| crystal | system | method | remark | atomic s spin population ρ$_s$ in the PAW sphere [electrons] | l = 1 projected spin population in the atom's PAW augmentation sphere [electrons] | d-orbital spin population in the atom's PAW sphere [electrons] |
|---|---|---|---|---|---|---|
| amorphous InGaZnO$_4$ with a low mass density of 4.75 g cm⁻³ | In atom (neighbours O at 2.08, 2.09, 2.11 and 2.12 Å; H at 2.00 Å; nearest metal Zn at 3.13 Å; 2.0 Å from the defect) at an O vacancy holding two H (charge +1; as two H on metals; the missing O was bonded to 2 In and 1 Ga; nearest metals Ga at 1.7 Å, In at 2.0 Å, In at 2.4 Å, Ga at 3.3 Å and Zn at 3.9 Å) | r2SCAN | a learned potential made the glass; the structure isn't a minimum in HSE06; this form is never the stable one in HSE06 | -0.002 | -0.002 | 0.001 |